DFT results

compound; space group; system; functional; result
Ca2H2(CN2); P-3m1; -; r2SCAN, of the electrons alone, at long wavelengths; "n 1.838; birefringence Δn 0.297"
ZrNbTc; I4mm; -; r²SCAN; "intraband plasma energy at the r2SCAN level 5.62 eV; ρ(300 K) for 8 nm × 8 nm wire from r2SCAN 18.6 μΩ·cm; phonon contribution to the resistivity at 77 K (Ziman formula, r2SCAN meta-GGA) 1.55 μΩ·cm; phonon-limited (1/ρ)(dρ/dT) at T = 300 K from r2SCAN 0.37 % per K; Drude mean free time of electrons at 300 K from the r2SCAN functional 13.4 fs; ratio of the largest to the smallest principal resistivity calculated with r2SCAN 2.15"
Ac2BiPo; P4/mmm; -; anisotropic Eliashberg theory in PBEsol; T_c obtained by solving the anisotropic Eliashberg equations 0.0 K
Hg3Zn2(PO4)2; P21/c; -; r2SCAN+rVV10; "crystallographic density D_x 6.78 g/cm^3; formation energy with respect to competing phases -2 meV/atom; cohesive energy (E_coh) 4.09 eV atom⁻¹"
MoSe2S2; R-3; -; r2SCAN, from the optical spectrum; Drude plasma energy ħω_p 1.61 eV
SrPtHg8; P4/mmm; -; r²SCAN; "crystallographic density D_x 12.77 g/cm^3; formation energy with respect to competing phases 108 meV/atom; cohesive energy (E_coh) 1.28 eV atom⁻¹; density of states at the Fermi energy 0.37 per eV per atom"
ZrFe2Si2; I4/mmm; -; r²SCAN; E_form -0.56 eV atom⁻¹
Ba4Mg21Te5; P321; wavelength: 633, thickness: 10; r2SCAN+rVV10; "minimum plasma frequency over polarization directions 0.06 eV; ratio of the two largest principal plasma energies (smaller/larger) 1; reflectivity at 633 nm 79 %; localized surface plasmon resonance quality factor −ε_1/ε_2 at 633 nm 1.81; L* value 89; colour coordinate a* -1"
Th2GeN2Se2; R-3m; -; r²SCAN; "ε_∞ 10.07; min. optical phonon freq. (Γ point) 46 cm^-1; highest zone-centre phonon wavenumber with the longitudinal-optical (LO) correction 607 cm^-1; mean infrared-active phonon frequency 59 cm^-1"
HfZrSe4S2; Pm; -; r2SCAN+rVV10; "crystallographic density D_x 5.99 g/cm^3; formation energy with respect to competing phases 0 meV/atom; cohesive energy (E_coh) 5.00 eV atom⁻¹"
TlBH4 (thallous borohydride); P42/nmc; -; HSE06; calculated E_g 4.54 eV
K3H; P-3m1; -; r²SCAN; "electron-phonon resistivity at 300 K along the direction of highest conductivity 7.99 μΩ·cm; ρ_max/ρ_min over crystal directions 55.74; phonon contribution to the resistivity at 77 K (Ziman formula, r2SCAN meta-GGA) 1.42 μΩ·cm; phonon-limited (1/ρ)(dρ/dT) at T = 300 K from r2SCAN 0.45 % per K; Drude mean free time of electrons at 300 K from the r2SCAN functional 47.9 fs; intraband plasma energy at the r2SCAN level 2.93 eV"
KSiBH6; R3m; -; r²SCAN; "crystallographic density D_x 1.20 g/cm^3; formation energy with respect to competing phases 56 meV/atom; cohesive energy (E_coh) 3.11 eV atom⁻¹"
ZrCuBi; F-43m; -; GGA-PBE; "crystallographic density D_x 9.05 g/cm^3; formation energy with respect to competing phases 346 meV/atom; cohesive energy (E_coh) 4.01 eV atom⁻¹; density of states at the Fermi energy 0.94 per eV per atom"
CuGaGeSiAs4; I-4; -; r²SCAN; formation energy with respect to competing phases -2 meV/atom
KY(TeO3)2; P21/c; -; r²SCAN; magnetic moment 0.00 μB per atom